According to r2SCAN + SOC, In$_4$S$_3$ (Pnnm) (remark: The undoped crystal's own electrons and holes change the coefficient by 10 μV/K or more up to 10¹⁸ per cm³ at 900 K, and the second set's often at heavier doping and lower temperature too. Those values hang on the gap, and on giving electrons and holes the same relaxation time. r2SCAN usually makes a gap too narrow. HSE06 gives these bands a gap of 1.03 eV) has a undoped Seebeck coefficient with scattering by density of states (600 K) of -493 μV/K and a undoped Seebeck coefficient with scattering by density of states (900 K) of -387 μV/K.

At the r2SCAN + SOC level, Pt$_2$Ge$_3$ (Pnma) (remark: The undoped crystal's own electrons and holes change the coefficient by 10 μV/K or more up to 10²¹ per cm³ at 300 K, up to 10²¹ at 600 K and up to 10²¹ at 900 K, and the second set's often at heavier doping and lower temperature too. Those values, of which some even have their sign reversed, hang on the overlap, and on giving electrons and holes the same relaxation time) shows a undoped Seebeck coefficient with scattering by density of states (300 K) of -11 μV/K, a undoped Seebeck coefficient with scattering by density of states (600 K) of -15 μV/K and a undoped Seebeck coefficient with scattering by density of states (900 K) of -18 μV/K.

At the HSE06 + SOC level, CaMgGe (P$\bar{6}$2m) shows a undoped Seebeck coefficient with scattering by density of states (300 K) of -384 μV/K, a undoped Seebeck coefficient with scattering by density of states (600 K) of -211 μV/K and a undoped Seebeck coefficient with scattering by density of states (900 K) of -149 μV/K.

According to r2SCAN + SOC, marcasite-type FeP$_2$ (remark: The undoped crystal's own electrons and holes change the coefficient by 10 μV/K or more up to 10¹⁹ per cm³ at 600 K and up to 10²⁰ at 900 K, and the second set's often at heavier doping and lower temperature too. Those values, of which some even have their sign reversed, hang on the gap, and on giving electrons and holes the same relaxation time. r2SCAN usually makes a gap too narrow. HSE06 gives these bands a gap of 1.54 eV) has a undoped Seebeck coefficient with scattering by density of states (600 K) of -523 μV/K and a undoped Seebeck coefficient with scattering by density of states (900 K) of -371 μV/K.

According to r2SCAN + SOC, CuBSeS (I2$_1$2$_1$2$_1$) has a undoped Seebeck coefficient with scattering by density of states (900 K) of -909 μV/K.

At the r2SCAN + SOC level, CdZnGe$_2$As$_4$ (I$\bar{4}$) (remark: The undoped crystal's own electrons and holes change the coefficient by 10 μV/K or more up to 10¹⁹ per cm³ at 600 K and up to 10¹⁹ at 900 K, and the second set's often at heavier doping and lower temperature too. Those values, of which some even have their sign reversed, hang on the gap, and on giving electrons and holes the same relaxation time. r2SCAN usually makes a gap too narrow. HSE06 gives these bands a gap of 0.69 eV) shows a undoped Seebeck coefficient with scattering by density of states (300 K) of -386 μV/K, a undoped Seebeck coefficient with scattering by density of states (600 K) of -173 μV/K and a undoped Seebeck coefficient with scattering by density of states (900 K) of -111 μV/K.

At the r2SCAN + SOC level, ZrIrBi (F$\bar{4}$3m) (remark: The undoped crystal's own electrons and holes change the coefficient by 10 μV/K or more up to 10¹⁸ per cm³ at 600 K and up to 10¹⁹ at 900 K, and the second set's often at heavier doping and lower temperature too. Those values, of which some even have their sign reversed, hang on the gap, and on giving electrons and holes the same relaxation time. HSE06 gives these bands a gap of 0.77 eV) shows a undoped Seebeck coefficient with scattering by density of states (300 K) of -682 μV/K, a undoped Seebeck coefficient with scattering by density of states (600 K) of -333 μV/K and a undoped Seebeck coefficient with scattering by density of states (900 K) of -216 μV/K.

At the r2SCAN + SOC level, zinc-blende InSb (F-43m) (remark: The undoped crystal's own electrons and holes change the coefficient by 10 μV/K or more up to 10¹⁹ per cm³ at 300 K, up to 10¹⁹ at 600 K and up to 10¹⁹ at 900 K, and the second set's often at heavier doping and lower temperature too. Those values, of which some even have their sign reversed, hang on the gap, and on giving electrons and holes the same relaxation time. r2SCAN can close a real gap. HSE06 gives these bands a gap of 0.12 eV) shows a undoped Seebeck coefficient with scattering by density of states (300 K) of -37 μV/K, a undoped Seebeck coefficient with scattering by density of states (600 K) of -26 μV/K and a undoped Seebeck coefficient with scattering by density of states (900 K) of -25 μV/K.

At the r2SCAN + SOC level, Ag$_2$GeS$_3$ (Cc) (remark: The undoped crystal's own electrons and holes change the coefficient by 10 μV/K or more up to 10¹⁹ per cm³ at 900 K, and the second set's often at heavier doping and lower temperature too. Those values, of which some even have their sign reversed, hang on the gap, and on giving electrons and holes the same relaxation time. r2SCAN usually makes a gap too narrow. HSE06 gives these bands a gap of 1.54 eV) shows a undoped Seebeck coefficient with scattering by density of states (600 K) of -682 μV/K and a undoped Seebeck coefficient with scattering by density of states (900 K) of -433 μV/K.

At the r2SCAN + SOC level, ordered Sr$_{1.25}$Ca$_{0.75}$Si (Pm) (remark: The undoped crystal's own electrons and holes change the coefficient by 10 μV/K or more up to 10¹⁸ per cm³ at 600 K and up to 10¹⁹ at 900 K, and the second set's often at heavier doping and lower temperature too. Those values, of which some even have their sign reversed, hang on the gap, and on giving electrons and holes the same relaxation time. r2SCAN usually makes a gap too narrow. HSE06 gives these bands a gap of 0.84 eV) shows a undoped Seebeck coefficient with scattering by density of states (600 K) of -557 μV/K and a undoped Seebeck coefficient with scattering by density of states (900 K) of -368 μV/K.

According to r2SCAN + SOC, ordered BaSe$_{1.5}$S$_{0.5}$ (P1) (remark: The undoped crystal's own electrons and holes change the coefficient by 10 μV/K or more up to 10¹⁹ per cm³ at 900 K, and the second set's often at heavier doping and lower temperature too. Those values, of which some even have their sign reversed, hang on the gap, and on giving electrons and holes the same relaxation time. r2SCAN usually makes a gap too narrow. HSE06 gives these bands a gap of 1.67 eV) has a undoped Seebeck coefficient with scattering by density of states (600 K) of -790 μV/K and a undoped Seebeck coefficient with scattering by density of states (900 K) of -601 μV/K.

According to r2SCAN + SOC, ordered HfSe$_{1.5}$S$_{1.5}$ (Pm) (remark: The undoped crystal's own electrons and holes change the coefficient by 10 μV/K or more up to 10¹⁸ per cm³ at 600 K and up to 10¹⁹ at 900 K, and the second set's often at heavier doping and lower temperature too. Those values hang on the gap, and on giving electrons and holes the same relaxation time. r2SCAN usually makes a gap too narrow. HSE06 gives these bands a gap of 1.21 eV) has a undoped Seebeck coefficient with scattering by density of states (600 K) of 276 μV/K and a undoped Seebeck coefficient with scattering by density of states (900 K) of 161 μV/K.

At the HSE06 + SOC level, Cu$_2$InGaSe$_4$ (I$\bar{4}$) shows a undoped Seebeck coefficient with scattering by density of states (600 K) of -847 μV/K and a undoped Seebeck coefficient with scattering by density of states (900 K) of -555 μV/K.

At the HSE06 + SOC level, Y$_3$BiO$_3$ (C2/m) shows a undoped Seebeck coefficient with scattering by density of states (600 K) of 638 μV/K and a undoped Seebeck coefficient with scattering by density of states (900 K) of 450 μV/K.

At the HSE06 + SOC level, SrZrSe3 (Pnma) shows a undoped Seebeck coefficient with scattering by density of states (600 K) of 211 μV/K and a undoped Seebeck coefficient with scattering by density of states (900 K) of 111 μV/K.

According to r2SCAN+U + SOC, MgNiO$_3$ (R$\bar{3}$) has a undoped Seebeck coefficient with scattering by density of states (900 K) of 119 μV/K.

At the HSE06 + SOC level, BaSe$_2$ (C2/c) shows a undoped Seebeck coefficient with scattering by density of states (900 K) of -886 μV/K.

According to r2SCAN + SOC, Ca$_5$P$_8$ (C2/m) has a undoped Seebeck coefficient with scattering by density of states (900 K) of -396 μV/K.

At the r2SCAN + SOC level, AgCuIn$_2$Te$_4$ (I$\bar{4}$2m) (remark: The undoped crystal's own electrons and holes change the coefficient by 10 μV/K or more up to 10¹⁸ per cm³ at 300 K, up to 10¹⁹ at 600 K and up to 10²⁰ at 900 K, and the second set's often at heavier doping and lower temperature too. Those values, of which some even have their sign reversed, hang on the gap, and on giving electrons and holes the same relaxation time. r2SCAN usually makes a gap too narrow. HSE06 gives these bands a gap of 0.52 eV) shows a undoped Seebeck coefficient with scattering by density of states (300 K) of -128 μV/K, a undoped Seebeck coefficient with scattering by density of states (600 K) of -70 μV/K and a undoped Seebeck coefficient with scattering by density of states (900 K) of -57 μV/K.

At the r2SCAN + SOC level, SrYAuSe$_3$ (P2$_1$/m) (remark: The undoped crystal's own electrons and holes change the coefficient by 10 μV/K or more up to 10¹⁹ per cm³ at 600 K and up to 10¹⁹ at 900 K, and the second set's often at heavier doping and lower temperature too. Those values, of which some even have their sign reversed, hang on the gap, and on giving electrons and holes the same relaxation time. r2SCAN usually makes a gap too narrow. HSE06 gives these bands a gap of 0.91 eV) shows a undoped Seebeck coefficient with scattering by density of states (300 K) of -596 μV/K, a undoped Seebeck coefficient with scattering by density of states (600 K) of -311 μV/K and a undoped Seebeck coefficient with scattering by density of states (900 K) of -227 μV/K.

According to HSE06 + SOC, SnNS (P21/c) has a undoped Seebeck coefficient with scattering by density of states (900 K) of -136 μV/K.

At the r2SCAN + SOC level, PtSnS (Pca2$_1$) (remark: The undoped crystal's own electrons and holes change the coefficient by 10 μV/K or more up to 10¹⁹ per cm³ at 900 K, and the second set's often at heavier doping and lower temperature too. Those values hang on the gap, and on giving electrons and holes the same relaxation time. r2SCAN usually makes a gap too narrow. HSE06 gives these bands a gap of 1.03 eV) shows a undoped Seebeck coefficient with scattering by density of states (600 K) of -584 μV/K and a undoped Seebeck coefficient with scattering by density of states (900 K) of -375 μV/K.

At the r2SCAN + SOC level, Ca2AgScTe4 (P2/m) (remark: The undoped crystal's own electrons and holes change the coefficient by 10 μV/K or more up to 10¹⁹ per cm³ at 600 K and up to 10²⁰ at 900 K, and the second set's often at heavier doping and lower temperature too. Those values, of which some even have their sign reversed, hang on the gap, and on giving electrons and holes the same relaxation time. r2SCAN usually makes a gap too narrow. HSE06 gives these bands a gap of 0.77 eV) shows a undoped Seebeck coefficient with scattering by density of states (300 K) of 291 μV/K, a undoped Seebeck coefficient with scattering by density of states (600 K) of 110 μV/K and a undoped Seebeck coefficient with scattering by density of states (900 K) of 25 μV/K.

According to HSE06 + SOC, BiSb3S6 (P21/m) has a undoped Seebeck coefficient with scattering by density of states (600 K) of -973 μV/K and a undoped Seebeck coefficient with scattering by density of states (900 K) of -618 μV/K.